First-principles data

formula & case & method & bond length d(C-O) [Å] & bond length d(C-Co) [Å] & perpendicular height above the outermost heavy atom of the adsorbate-free substrate [Å] \\
\hline
bare monoclinic HfO2(-111) & C atom (bonded to O and Co) of intact adsorbed CoCp(CO)2, coverage 0.76 per nm² & r2SCAN+rVV10 & 1.19 & 1.65 & 1.3 \\